With CCSD(T)//ωB97X-D3(BJ), we obtain for the reaction W(PF₃)(g) + e⁻ → W⁻(g) + PF₃(g) (remark: not checked against measurements; includes a large, rough spin-orbit shift; a ground state's spin is unsure) a thermochemical threshold Eth(0 K) of -0.23 eV.
With ωB97M-V//ωB97X-D3(BJ), we obtain for dissociative electron attachment to gas-phase SiCl(NH₂) yielding Cl⁻ and Si(NH₂) (remark: not checked against measurements) a thermochemical threshold Eth(0 K) of 1.02 eV.
With r2SCAN-D4//ωB97X-D3(BJ), we obtain for the gas-phase electron-impact dissociative ionization e + TaF₃(OH) → TaF₃⁺ + OH + 2e (remark: not checked against measurements) a thermochemical threshold Eth(0 K) of 12.90 eV.
Calculations on the gas-phase dissociative ionization e⁻ + As(vinyl)3 → As(vinyl)2⁺ + C2H3 + 2 e⁻ with CCSD(T)//ωB97X-D3(BJ) (remark: not checked against measurements) yield a thermochemical threshold Eth(0 K) of 10.33 eV.
With B2GP-PLYP-D3(BJ)//ωB97X-D3(BJ), we obtain for dissociative electron attachment to gas-phase TiClBr₂ yielding TiBr₂⁻ + Cl (remark: not checked against measurements; a ground state's spin is unsure) a thermochemical threshold Eth(0 K) of 3.09 eV.
With r2SCAN-D4//ωB97X-D3(BJ), we obtain for the dissociative (e,2e) ionization of gas-phase Re(OH) to OH⁺ and neutral Re (remark: not checked against measurements; includes a large, rough spin-orbit shift) a thermochemical threshold Eth(0 K) of 16.79 eV.
Calculations on the gas-phase dissociative electron attachment e⁻ + SiCl(OMe)3 → SiCl(OMe)2⁻ + OCH3 with r2SCAN-D4//ωB97X-D3(BJ) (remark: not checked against measurements) yield a thermochemical threshold Eth(0 K) of 3.06 eV.
Calculations on the neutral F-loss channel leading to the loose ion–neutral complex [InF₂·THF]⁻ in gas-phase DEA to InF₃·THF (thf: tetrahydrofuran) with ωB97M-V//ωB97X-D3(BJ) (remark: not checked against measurements) yield a thermochemical threshold Eth(0 K) of 2.08 eV.